First-principles data

SevenNet-l3i5 (machine-learned potential) run on Cs2Tl2Cl3F3 (space group R3m), neutral Cs vacancy (12-fold site), 30-atom cell, from the pure elements finished: formation energy E_f = 4.08 eV